DFT results

We ran HSE06+D3(BJ) on Ba2GeI6 (No. 166) and found that its lowest ω_opt(Γ) (< 0 if imaginary) is -65.50 cm⁻¹.

We ran DFT (PBEsol) on Pt7Pd (No. 225) and found that its computed E_gap is 0.0 eV.

When HfZrO4 (No. 119) (pressure: 7.5 GPa) is calculated with DD-r2SCANH, the computed E_gap is 6.7 eV.

When Ag2CuVTe4 (No. 111) is calculated with DFT (r2SCAN), the heat of formation is -0.2 eV/atom.

When W2N (No. 194) ((0001) in-plane biaxial strain of +1.6%, no out-of-plane cell relaxation) is calculated with DFT (PBEsol), the lowest ω_opt(Γ) (< 0 if imaginary) is 39.06 cm⁻¹.

When Cu2HgSnS2Se2 (C2) is calculated with DFT (r2SCAN), the volume is 23 Å³ per atom.

We ran HISS on Ca4Co (No. 221) and found that its volume is 34 Å³ per atom.

When SnZnS2 (No. 160) is calculated with LC-ωPBE, the computed lowest direct band-gap energy E_dir is 6.186 eV.

When L10 VPt (-1% (001) biaxial strain) is calculated with hybrid DFT (HSE06), the lowest ω_opt(Γ) (< 0 if imaginary) is 176.8 cm⁻¹.

We ran PBEsol+DMFT on TiNi3 (Fmmm) and found that its highest long-lived on-site d-electron moment in the paramagnetic (PM) phase is 0.094 μ_B, its highest instantaneous on-site magnetic moment of the d electrons is 1.615 μ_B and its m*/m_band is 1.427.

We ran PBEsol+DMFT on RuPt3 (P4/mmm) and found that its computed E_gap is 0.0 eV.

When Ti3Bi (No. 194) is calculated with PET-MAD-S 1.6 (machine-learned potential), the highest Γ-point phonon frequency of the simulation cell is 283.0 cm⁻¹.